Simulation summary

[DFT-LDA] perovskite KTaO3: computed bandgap energy = 1.95 eV [lab value: band gap = 3.5 eV (perovskite)]
[DFT (r2SCAN)] 2H-SiC (space group P63mc), started as wurtzite: computed bandgap energy = 2.66 eV [lab value: band gap = 3.33 eV (2H, indirect, exciton gap)]
[DFT (PBE)] PdCr2RuP4 (space group P-3m1), +2.4% biaxial strain in the (0001) plane: computed bandgap energy = 0.00 eV
[DFT-LDA] tetragonal BaTiO3 (space group P4mm), at 4 GPa: computed bandgap energy = 1.75 eV [lab value: BaTiO3 (P4mm) at ambient pressure: band gap = 3.23 eV]
[GW (G0W0 from PBE)] ordered Ta0.75Nb0.25N (space group C2): computed bandgap energy = 0.69 eV
[DFT (r2SCAN)] ZrAu2 (space group I4/mmm), on the lattice of TiAu2: computed bandgap energy = 0.00 eV
[DFT (PBEsol)] Na6GeS (space group P-6m2), at 1 GPa: computed bandgap energy = 0.00 eV
[hybrid DFT (HSE06)] Ti2Si3C5 (space group P3m1), +0.5% uniaxial strain along [0001]: computed bandgap energy = 1.93 eV
[GW (G0W0 from PBE)] B2AlP2As (space group P3m1): computed bandgap energy = 1.33 eV
[PW91] BaSrTi2O6 (space group Fm-3m): computed bandgap energy = 1.87 eV [lab value: Ba0.5Sr0.5TiO3 (alloy, Pm-3m): optical gap = 3.2 eV (film, spin-coated at 8000 rpm on Si, annealed at 850 C, Tauc plot from reflectance)]
[DFT (PBEsol)] A15 V3Si (space group Pm-3n), -1% biaxial strain in the (001) plane: computed bandgap energy = 0.00 eV [lab value: unstrained V3Si (Pm-3n): band gap = 0 eV (a metal, no gap)]
[TPSS] Co5Ge2Si3 (space group P4/mmm): computed bandgap energy = 0.00 eV